Rb$_{2}$PN$_{5}$ in #69 by DFT (PBEsol) -> one-third of the trace of the high-frequency dielectric tensor 2.848, mean long-wavelength refractive index 1.688
InAl$_{2}$N$_{3}$ in #156, (10$\bar{1}$0)-plane biaxial strain: +2.25% by r2SCAN meta-GGA (remark: doubtful) -> one-third of the trace of the high-frequency dielectric tensor 5.284, mean long-wavelength refractive index 2.299
CaTiF6 in Fm-3m, +2% uniaxial strain along [110] by r2SCAN meta-GGA -> one-third of the trace of the high-frequency dielectric tensor 2.048, mean long-wavelength refractive index 1.431
ordered Cd$_{0.5}$Mg$_{0.25}$Zn$_{0.25}$S$_{0.5}$Se$_{0.5}$ in #6 by DFT (PBEsol) (remark: doubtful) -> one-third of the trace of the high-frequency dielectric tensor 6.155, mean long-wavelength refractive index 2.481
ordered InTe$_{0.5}$S$_{0.5}$ in #31 by AK13 -> one-third of the trace of the high-frequency dielectric tensor 10.62, mean long-wavelength refractive index 3.259
spinel dimagnesium silicate by r2SCAN meta-GGA -> one-third of the trace of the high-frequency dielectric tensor 2.901, mean long-wavelength refractive index 1.703, optical birefringence (extraordinary minus ordinary) 0.000; vs lab value: Mg2SiO4 (forsterite): refractive index = 1.65 (at 589 nm, mean of principal indices); Mg2SiO4 (forsterite, Pnma): size of the birefringence = 0.035 (at 589 nm)
magnesium thioindate in #82 by r2SCAN meta-GGA -> one-third of the trace of the high-frequency dielectric tensor 4.848, mean long-wavelength refractive index 2.202, optical birefringence (extraordinary minus ordinary) 0.051
alpha-silver gallate by r²SCAN+D3(BJ) (remark: doubtful) -> one-third of the trace of the high-frequency dielectric tensor 5.579, mean long-wavelength refractive index 2.362